RbAuSeTe$_2$ [#15] was studied in HSE06, where its calculated band gap equals 1.19 eV.
NaMg$_4$As$_3$ [#166] was studied in PBEsol, where its calculated band gap equals 0.81 eV.